First-principles data

## InGaSeTe, neutral Se-on-Te antisite in a sheet, 36-atom cell
BLYP results
remark: doubtful
electron affinity (EA): 4.2 eV

## monoclinic ordered Hf0.5Ti0.5 (space group C2/m)
r²SCAN+rVV10 results
calculated band gap: 0.0 eV

## orthorhombic Al2As2GaN (space group Imm2), neutral Al antisite on the Ga site (AlGa), 30-atom host supercell
PBE results
average outward displacement of the defect's nearest neighbors: -0.113 angstrom
maximum host-atom displacement: 0.128 angstrom

## monoclinic GaIn2SSe2 (space group Cm)
PBE+D3(BJ) results
heat of formation: -0.5 eV atom⁻¹